Simulation summary

Task: estimate the PBEsol result for a (110)-oriented Mo$_3$Ti$_5$ surface (P4/mmm) (11.2 Å film).
Answer: work function 4.61 eV

Q: What does PBEsol give for CaCs$_2$S$_2$Se$_2$Zn$_2$ (C2/m) (remark: doubtful)?
A: The hole mass (harmonic mean over directions) is 0.644 m_e.

Task: estimate the PBEsol result for Ga$_2$Y$_3$Zn (P4/mmm) (remark: doubtful).
Answer: density of states within about 0.2 eV of the Fermi level 0.552 states/eV per atom

Task: estimate the PBEsol result for IrMg$_4$Rh$_3$ (R$\bar{3}$m).
Answer: volume 14.7 Å³ per atom

Task: estimate the LDA result for a (010)-oriented AsCsH surface (C2/m) (8.5 Å film).
Answer: theoretical band gap 0.00 eV

Task: estimate the r2SCAN result for CrO$_6$Pb$_2$Re (Fm$\bar{3}$m) (remark: doubtful).
Answer: magnetic moment 0.10 μB per atom

Task: estimate the BLYP result for B substituting for O in La5Si3O (P63/mcm) (1 in 4).
Answer: density of states within about 0.4 eV of the Fermi level 0.730 states/eV per atom

Task: estimate the PBEsol result for In$_3$Sc$_3$Se$_8$Ti (R$\bar{3}$m).
Answer: shear modulus (Hill average) 28.62 GPa, Young's modulus (Hill average) 69.73 GPa, elastic constant C11 86.34 GPa, elastic constant C12 21.85 GPa and elastic constant C13 21.76 GPa

Task: estimate the r2SCAN+D3(BJ)-ATM+SOC result for a neutral Pt vacancy (site 2 of 4) in CaLa3Pt8 (R3m) (48-atom cell).
Answer: density of states within about 0.4 eV of the Fermi level 0.510 states/eV per atom

Q: What does PBEsol+D3 give for $\mathrm{Sb_{Ge}}$ in GeInO$_3$ (P$\bar{3}$1m) (1 in 6) (remark: doubtful: it includes the strain energy of another functional's geometry)?
A: The substitution energy is 2.18 eV.

Q: What does HSE06 give for a (110)-oriented Al$_2$NiRh surface (Fm$\bar{3}$m) (4.1 Å film)?
A: The density of states within about 0.2 eV of the Fermi level is 0.467 states/eV per atom.

Task: estimate the HSE06 result for $\mathrm{Si_{N}}$ (next to 3 Ga and 1 In) in As$_2$Ga$_3$InN$_2$ (R3m) (1 in 8) (remark: doubtful: it includes the strain energy of another functional's geometry).
Answer: substitution energy 0.02 eV